Computed values

cubic lanthanum(III) oxide [Ia-3], argon interstitial defect by DFT-HSE06 (remark: the carriers may be the host's own; a lower state may be missing; this method missed its lab check on levels) → zero-phonon line (ZPL) for hole capture at q = -1 4.55 eV, lattice relaxation energy for hole capture by the -1 charge state 0.95 eV, average phonon energy ⟨ħω⟩ for hole trapping at a defect of charge -1 45 meV, Huang–Rhys factor S (lower bound, hole capture, q = -1) 20.8, classical activation barrier to radiationless hole capture at a centre of charge -1 3.43 eV, PL peak position for radiative hole capture by the -1 charge state 3.60 eV